{"compound": "Fm-3m Cu(100) on P42/n Nb3Si(100)", "method": "r2SCAN+rVV10", "work of separation [J/m²]": 3.41, "shortest distance across [Å]": 2.34, "contact potential [eV]": 0.948}
{"compound": "GeSe(001) (Pnma) with a Zr3O(10-11) (R-3c) overlayer", "method": "r2SCAN+rVV10", "remark": "this method failed a lab check: work of separation", "work of separation [J/m²]": 2.91}
{"compound": "Fm-3m Ag(111) on Cmc21 Ge2ON2(100)", "method": "r2SCAN+rVV10", "remark": "this method failed a lab check: work of separation", "work of separation [J/m²]": 2.08}
{"compound": "BiOF(001) (P4/nmm) with a Ta2Te3(20-1) (C2/m) overlayer", "method": "r2SCAN+rVV10", "shortest distance across [Å]": 3.08, "interface dipole [eV]": -0.0528}